Computed values

Task: estimate the TASK result for a near-interface H-decorated N_C defect in the polar-face SiO2/4H-SiC stack (3.9 Å into the 4H-SiC from its (0001) silicon-face interface with SiO2 (interface 1)) (remark: one site in one model; a metastable level in HSE06; the passivant doesn't stay bonded at the defect; its depth differs with its charge; the same calculation in HSE06 missed its lab check).
Answer: E(+2/+1) − EV in terms of the 4H-SiC valence band edge 1.40 eV